First-principles data

| crystal | method | remark | E_ads(step foot) relative to the gas-phase atom (negative = exothermic) [eV] |
|---|---|---|---|
| a single Mn adatom at a close-packed step of Au(100) | PBEsol | the same calculation in r2SCAN+rVV10 missed its lab check on metal adatoms | -3.948 |
| a single Al adatom at an A step (with a square microfacet), with Bi in every second site of its edge, of Al(111) | RPBE | the same calculation in r2SCAN+rVV10 missed its lab check on metal adatoms; the adatom is metastable, as it's lower once it enters or rearranges the surface; the added element's arrangement is assumed | -2.850 |
| Mg monomer at a close-packed step on Rh(100) | r2SCAN+rVV10 | this method missed its lab check on metal adatoms; the program warned about an electronic state; the slab's magnetism may be an artefact | -3.733 |
| single Zr adatom at an A step (with a square microfacet) of Ag(111) | PBEsol | the same calculation in r2SCAN+rVV10 missed its lab check on metal adatoms; the adatom is metastable, as it's lower once it enters or rearranges the surface; functionals disagree on its spin | -4.913 |